Simulation summary

Within HSE06-D3(BJ)//r²SCAN+rVV10, the etch step (*O)2SiF2 + CHF3(g) → (*O)SiF3 + *OCHF2 (CHF3 breaking the Si-O back bond; once the site has reacted with 1 HF) on (101) surface of α-cristobalite SiO₂ with 4.9 fluorine atoms per square nanometer (lateral cell size: 1.63 nm²) is found to have a calculated energy gap E_g of the thin slab with its surface states prior to the reaction of 8.18 eV, a slab valence band maximum (VBM) including surface states, relative to vacuum, before reaction of -10.2 eV, an E_LUMO − E_vac of the slab before reaction of -2.02 eV, a calculated HOMO–LUMO gap of the thin slab at the transition state, including surface states of 3.87 eV and a calculated electronic band gap of the product-adsorbed thin slab, with surface states included of 8.06 eV.